Calculated properties

Calculations on Cu2In2SiS6 [Cc] with r2SCAN yield a K/G of 1.71, a speed of sound (longitudinal) of 4.52 km/s, a transverse speed of sound of 2.59 km/s, a mean sound speed of 2.88 km/s, a Debye temperature T_D of 311 K and a minimal lattice thermal conductivity (k_min) of 0.71 W/mK.
With r2SCAN, we obtain for RuCu4Zn5 [Pmmm] a per-atom electron population of the occupied Ru(4d) states of 7.8, a barycentre of the filled part of the Ru 4d band referenced to the Fermi energy of -2.14 eV, a per-atom electron population of the occupied Cu(3d) states of 9.8, a barycentre of the filled part of the Cu 3d band referenced to the Fermi energy of -3.40 eV, a per-atom electron population of the occupied Zn(3d) states of 10 and a barycentre of the filled part of the Zn 3d band referenced to the Fermi energy of -7.62 eV.